Calculated properties

H interstitial defect in a low-density amorphous InGaZnO₄ network (4.75 g cm⁻³), averaged over O sites with 3 In + 1 Ga neighbours / r²SCAN (remark: a learned potential made the glass; not checked against measurements) / ΔE relative to the O-site average, q = +1 0.19 eV
oxygen vacancy in amorphous In–Ga–Zn–O (In:Ga:Zn = 5:1:3), averaged over O sites with 3 In + 1 Ga neighbours / r²SCAN (remark: a learned potential made the glass; not checked against measurements) / ΔE relative to the O-site average, q = +2 0.13 eV
oxygen vacancy in amorphous In–Ga–Zn–O (In:Ga:Zn = 1:4:1), averaged over O sites with 2 In + 2 Ga neighbours / r²SCAN (remark: a learned potential made the glass; not checked against measurements) / ΔE relative to the O-site average, q = +2 -0.26 eV
an O vacancy in amorphous In-Ga oxide (In:Ga = 1:5), mean over O sites bonded to 2 In + 2 Ga / r²SCAN (remark: a learned potential made the glass; not checked against measurements) / ΔE relative to the O-site average, q = +2 -0.05 eV